Calculated properties

At the SevenNet-0 (machine-learned potential) level, a two-dimensional (2D) nanosheet of InTe (+0.5% in-plane uniaxial strain perpendicular to the shortest lattice vector) shows a strain energy of 0.091 meV atom⁻¹ and a σ$_{2D}$ (uniaxial, tensile positive) of 0.137 N/m.
At the PBE level, cubic PbCsBr$_{3}$ (biaxially strained by -2% in the (111) plane) shows a strain energy of 2.218 meV atom⁻¹ and a mean biaxial stress (tension positive) of -0.398 GPa.
According to MACE-MPA-0 (machine-learned potential), Cd$_{3}$SeTe$_{2}$ in C222 (biaxially strained by -3% in the (100) plane) has a strain energy of 11.65 meV atom⁻¹ and a mean biaxial stress (tension positive) of -2.011 GPa.
According to r²SCAN, RbKNb2O6 in P4/mmm (-1.6% uniaxial strain along [001]) has a strain energy of 4.204 meV atom⁻¹ and a uniaxial stress (tension positive) of -6.622 GPa.
At the PBE level, Ga$_{3}$In$_{2}$N$_{2}$As$_{3}$ in Imm2 (+1% [100] uniaxial strain, lateral dimensions fixed) shows a strain energy of 0.837 meV atom⁻¹ and a uniaxial stress (tension positive) of 1.338 GPa.
At the PET-OMat-S (machine-learned potential) level, AlNi$_{2}$As in Pmc2$_{1}$ (biaxially strained by -1% in the (010) plane) shows a strain energy of 1.489 meV atom⁻¹ and a mean biaxial stress (tension positive) of -1.807 GPa.
According to MACE-MPA-0+D3(BJ) (machine-learned potential), SnVS$_{4}$ in P3m1 (-2.25% biaxial strain in (0001), no Poisson relaxation) has a strain energy of 10.91 meV atom⁻¹ and a mean biaxial stress (tension positive) of -4.206 GPa.
At the PET-MAD-S 1.6+D3(BJ) (machine-learned potential) level, BaSrTi2O6 in P4mm (+1.6% biaxial strain in the (001) plane, other dimensions held) shows a strain energy of 7.697 meV atom⁻¹ and a mean biaxial stress (tension positive) of 6.031 GPa.
At the GFN1-xTB (tight binding) level, zinc-blende Si$_{0.5}$Ge$_{0.5}$ (biaxially strained by -0.8% in the (110) plane) shows a strain energy of 1.463 meV atom⁻¹ and a mean biaxial stress (tension positive) of -1.213 GPa.
According to LDA, PtSnS$_{4}$ in C2/m (biaxially strained by +1% in the (100) plane) has a strain energy of 2.068 meV atom⁻¹ and a mean biaxial stress (tension positive) of 1.670 GPa.
According to PBEsol, LaBiAl2O6 in R32 (+2% biaxial strain in the (0001) plane, other dimensions held) has a strain energy of 12.43 meV atom⁻¹ and a mean biaxial stress (tension positive) of 8.873 GPa.
According to PBE, Sn$_{2}$CoFe in P6/mmm (biaxially strained by +3.6% in the (0001) plane) (remark: doubtful) has a strain energy of 33.30 meV atom⁻¹.